Pt3In5 (space group C2/m), vacancy: Pt1
functional: r2SCAN, with the LDA for the positron
remark: may be too large
share of the positron within 2 Å of the missing Pt1: 35 %